DFT results

Ga4P3Sb (space group Amm2, No. 38) by hybrid DFT (HSE06) => calculated widest band gap in the vicinity of the Fermi level 0.823 eV, calculated energy of the lowest unoccupied state relative to the highest occupied state 0.823 eV
Zr3TaSe7Te (space group Cm, No. 8), neutral Te_i center, 36-atom simulation cell, with respect to the elemental phases by DFT (r2SCAN) (remark: doubtful: it includes the strain energy of another functional's geometry) => E_f 3.02 eV